When Ca4Te3O in Pm-3m is calculated with r2SCAN meta-GGA (remark: doubtful: the cell and its end members may not have kept one structure), the excess enthalpy over a mechanical mixture of Fm-3m CaO and Fm-3m CaTe is 437.1 meV per atom. When Ca4O3Te in No. 221 is calculated with DFT-LDA (remark: doubtful: the cell and its end members may not have kept one structure), the excess enthalpy over a mechanical mixture of Fm-3m CaO and Fm-3m CaTe is 718.2 meV per atom. When Ca2OTe in No. 123 is calculated with PBEsol0 (remark: doubtful: it includes the strain energy of another functional's geometry), the excess enthalpy over a mechanical mixture of Fm-3m CaO and Fm-3m CaTe is 745.1 meV per atom.